Calculated properties

- gas-phase reaction Sn(hmds)2 → Sn(hmds) + hmds, hmds: bis(trimethylsilyl)amido: PBE0-D3(BJ) reactant Sn-N distance to the leaving group 2.086 Å, total Wiberg-Mayer bond order to the leaving ligand 0.86, relaxed force constant of the cleaved bond, before cleavage 211 N/m, QTAIM charge of the leaving ligand in the reactant -0.60 e, vertical electronic dissociation energy (unrelaxed fragments) 350 kJ/mol
- gas-phase reaction SnMe(NH2)3 → SnMe(NH2)2 + NH2: PBE0-D3(BJ) reactant Sn-N distance to the leaving group 2.032 Å, total Wiberg-Mayer bond order to the leaving ligand 0.81, relaxed force constant of the cleaved bond, before cleavage 256 N/m, QTAIM charge of the leaving ligand in the reactant -0.56 e, vertical electronic dissociation energy (unrelaxed fragments) 327 kJ/mol